formula  method  separation work [J m-2]  shortest nearest-neighbor distance across the interface [Å]  dipole potential step across the interface [eV]
GaP(110) (F-43m) on a La2Hf2O7(110) (Fd-3m) substrate  r²SCAN+rVV10  0.90  1.91  1.67